DFT results

compound  space group  theory  result
Ga3Cu12Ge  No. 123  r²SCAN  product of resistivity and electron mean free path along the least favourable axis 9.30 ×10⁻¹⁶ Ω m²
NiThSi  No. 109  r²SCAN  unscreened plasma energy of the conduction electrons 2.98 eV; minimum Drude plasma frequency over polarization directions 2.65 eV; energy of the lowest-lying plasmon 15.11 eV; αs (opaque sample) 46 %; daylight transmittance of a 10 nm film 23 %; hyperbolic bandwidth 0.00 eV